ωB97M-V//ωB97X-D3(BJ) run on the gas-phase ion-pair formation e⁻ + AlH(NMe2)2 → AlH(NMe2)⁻ + NMe2⁺ (rearranged) + e⁻ (remark: not checked against measurements) finished: Eth (thermochemical, 0 K) = 8.61 eV
r2SCAN+rVV10//rev-vdW-DF2 run on an adlayer of CN on Al-terminated D023-ZrAl3(110), 1.47 nm² cell (remark: not checked against measurements; the surface itself rearranges) finished: ΔEf per adsorbate at θ = 4.1 nm⁻² (ref. CH4(g), NH3(g), H2(g)) = 2.34 eV, ΔEf per adsorbate at θ = 6.8 nm⁻² (ref. CH4(g), NH3(g), H2(g)) = 2.42 eV, ΔEf per adsorbate at θ = 8.2 nm⁻² (ref. CH4(g), NH3(g), H2(g)) = 2.47 eV
GGA-PBEsol run on Rh (Fm-3m, cubic), [1-10] step on the (110) surface, vicinal model: unreconstructed (3 3 -1), single-height steps, terrace width = 5.7 Å finished: step relaxation energy per period (unrelaxed minus relaxed) = -6 meV, excess broken bonds over the flat terrace per repeat unit of the step edge (bond length ≤ 3.20 Å) = 0.00, period along the step edge = 2.67 Å, height of the surface step = 1.33 Å
transition-state theory on rev-vdW-DF2//r2SCAN+rVV10 run on clean Si(001)-(2×1) surface with rebonded SB step edges, reaction Ge2H6(g) → Ge2H5* + H* (dissociative adsorption) at the two atoms of the upper terrace's last dimer (bare Si and bare Si), 4.73 nm² slab cell (remark: r2SCAN+rVV10 missed its lab check on barriers; the steps were kept buckled, though a level form with spins is lower in some methods) finished: log₁₀ of the rate of crossing the barrier from the gas, per free site, in s⁻¹, at p = 1 Torr and T = 400 °C = 2.7, log₁₀ of the rate of crossing the barrier from the gas, per free site, in s⁻¹, at p = 1 Torr and T = 600 °C = 2.4, log₁₀ of the rate of crossing the barrier from the gas, per free site, in s⁻¹, at p = 1 Torr and T = 800 °C = 2.3, log₁₀ of the rate of crossing the barrier from the gas, per free site, in s⁻¹, at p = 1 Torr and T = 1000 °C = 2.2, log k (base 10, s⁻¹) referenced to the adsorbed state, T = 400 °C = 8.6, log k (base 10, s⁻¹) referenced to the adsorbed state, T = 600 °C = 9.4
HSE06-D3(BJ)//r2SCAN+rVV10 run on fluorine-passivated Ge(100)-2×1 surface with one fluorine atom on each dimer atom, etch step (*Ge)2(*GeF)GeF + H2O(g) + H2O(g) → (*Ge)2(*GeF)Ge(OH) + HF(g) + H2O(g) (H2O replacing F, with a second H2O as the proton's relay), periodic slab with a lateral area of 1.28 nm² (remark: r2SCAN+rVV10 missed its lab check on barriers) finished: E(TS) − E(adsorbed reactants) = 0.36 eV, E(TS) − E(separated reactants) = -0.97 eV, reverse barrier from the adsorbed products = 0.19 eV, overall energy barrier (largest increase from any state to a subsequent one, including desorption) = 1.46 eV
binary-encounter-Bethe (BEB) theory on G0W0 levels//ωB97X-D3(BJ) run on gaseous Mg(OEt), name: ethoxomagnesium (remark: this method missed its lab check) finished: maximum of the total ionization cross section σ_ion(E) for electron collisions = 11.4 Å²
r2SCAN-D4//rev-vdW-DF2 run on gaseous Ba2(C9H19N4)4 in the saturated vapor over solid Ba2(C9H19N4)4 (C9H19N4 has SMILES CC(=CC(C)=NN(C)C)[N-]N(C)C), molecular crystal, space group P-1, 1 formula unit per primitive cell (remark: the same calculation in rev-vdW-DF2 missed its lab check on differences between like compounds; melting and decomposition are ignored; this method overstates metal-organics' vapor pressures, on average over tenfold; a very soft mode may overstate the entropy and pressure) finished: equilibrium mole fraction at the temperature corresponding to a vapor pressure of 1 mmHg = 0.00032
r2SCAN+rVV10 run on (101) surface of α-cristobalite SiO2 with 4.9 Q³ silanols/nm², band of the S-H stretch of SH bonded to Mo (one mode per cell) at the reacting site after the step O-MoCl4* + H2S → O-MoCl3(SH)* + HCl (earlier: MoCl5 binds at O-H and loses Cl as HCl), lateral cell size 1.6 nm² (remark: the product may have lower forms) finished: mean bond length ⟨r⟩ of the stretching bonds = 1.348 Å, Cartesian force constant of the bonded pair projected onto the bond axis = 24.2 eV/Å²
r2SCAN-D4/SMD//B3LYP-D4 with no outer waters and a literature proton hydration energy run on reaction [Ru(C6H4O2)2(H2O)2]⁻(aq) ⇌ [Ru(C6H4O2)2(OH)(H2O)]²⁻(aq) + H⁺(aq), ligand, in any protonation state: catecholate (remark: the same calculation in ωB97M-V/SMD missed its lab check; the method's mean absolute error on like measurements is 4.0 log units) finished: −log₁₀ Ka (T = 25 °C) = 10.8
r²SCAN run on Ga2O3 in the amorphous phase, Ga atom (bonded to 5 O; to 4 O without the defect; 2.38 Å from the defect) at interstitial H (charge -1; as a hydroxyl; nearest metals Ga at 2.4 Å, Ga at 2.6 Å, Ga at 2.6 Å, Ga at 2.7 Å and Ga at 2.8 Å) (remark: not checked against measurements; a learned potential made the glass; metals trap two of the electrons; includes a lasting rearrangement of the glass; without the cell's charged background, about 0.2 eV higher per unit of positive charge; with the core hole its sign may differ) finished: ΔEB(Ga 1s, initial state) with respect to the pristine-film Ga average = -0.28 eV, initial-state Ga 1s core-level shift (CLS) from the same atom's binding energy in the pristine structure = -0.03 eV
G0W0@ωB97X-D3(BJ)//ωB97X-D3(BJ) run on gaseous TiEtCl3, name: trichloro(ethyl)titanium (remark: not checked against measurements) finished: ionisation energy of occupied level 13, counted from the highest, degenerate levels grouped = 24.5 eV, ionisation energy of occupied level 14, counted from the highest, degenerate levels grouped = 24.6 eV
BEEF-vdW on rev-vdW-DF2 geometries run on clean Ni(111), ordered monolayer of the alkyne C10H18 (R-C≡CH → RCC* + ½ H2, R = octyl), molecules packed at 4.81 per nm², 1 to a cell (remark: not checked against measurements; uncertain by about 0.2 μB) finished: ΔM_spin of the FM slab upon adsorption = -1.1 μB per molecule